formula; case; theory; remark; result
Cp adsorbed on Al-terminated θ-CuAl2(001) precovered with 10.9 Al per nm²; periodic surface cell of 1.46 square nanometres; RPBE//rev-vdW-DF2; the same calculation in rev-vdW-DF2 missed its lab check on clean surfaces; "reaction energy of formation from gaseous CH₄ and gaseous H₂ 6.23 eV; ΔΔE_ads vs. clean surface (positive = weaker binding) -0.03 eV"
gas-phase ion-pair formation e⁻ + PHMe2 → PHMe⁺ + CH3⁻ + e⁻; -; r2SCAN-D4//ωB97X-D3(BJ); not checked against measurements; reaction threshold energy from thermochemistry at 0 K 11.81 eV